{"formula": "monoclinic Cs₄AuCuAs₂", "sg": "C2/m, #12", "case": "neutral Cu vacancy, 32-atom cell, from the pure elements", "xc": "GGA-PBEsol", "remark": "doubtful", "E_f [eV]": 0.8}
{"formula": "trigonal Ca₂Ni₃CuSi₂(112̄0) surface", "sg": "P3m1, #156", "case": "4.0 Å film", "xc": "r²SCAN", "average nearest-neighbor distance [Å]": 2.364, "separation of the film's two opposite outermost atomic planes [Å]": 2.222, "shortest interatomic contact [Å]": 2.183}
{"formula": "tetragonal Pt₅Zn₄Ga(101) surface", "sg": "P4/mmm, #123", "case": "11.2 Å film", "xc": "HSE", "near-Fermi-level density of states (DOS, window half-width ≈ 0.2 eV) [states/eV per atom]": 0.255}
{"formula": "La6PSb5", "sg": "C2/m", "xc": "HSE", "remark": "doubtful: it includes the strain energy of another functional's geometry", "ΔH_f [eV atom⁻¹]": -1.5}
{"formula": "tetragonal Sr₂IrNiO₆(100) surface", "sg": "I4/m, #87", "case": "8.2 Å film", "xc": "HSE", "remark": "doubtful", "EA [eV]": 4.5}
{"formula": "monoclinic ordered Al₃Te₃.₅Se₀.₅", "sg": "Pm, #6", "xc": "rev-vdW-DF2", "density [g cm⁻³]": 5.074, "average nearest-neighbor distance [Å]": 2.699, "a [Å]": 7.010, "unit cell dimension b [Å]": 3.995, "lattice constant c [Å]": 13.46, "angle between the a and c axes of the conventional cell [deg]": 100.0}
{"formula": "tetragonal BaLaO", "sg": "P4/nmm, #129", "case": "C at the O position, 1 in 8", "xc": "HSE", "substitution energy E_sub [eV]": 5.7}
{"formula": "tetragonal MgZn₂SnSe₄", "sg": "I4̄2m, #121", "xc": "GGA-PBEsol", "remark": "doubtful: the cell and its end members may not have kept one structure", "excess enthalpy over a mechanical mixture of I4̄2m Zn₃SnSe₄ and I4̄2m Mg₃SnSe₄ [meV per atom]": 13.78}